Calculated properties

Ag-Pt-Cu-Al compound AgPtCuAl (Pmmm) by r2SCAN+SOC → volume 14.4 Å³ per atom
InBN₂ (P-4m2), pressure: 3 GPa by PET-MAD-S 1.6+D3(BJ) (machine-learned potential) → volume 9.7 Å³ per atom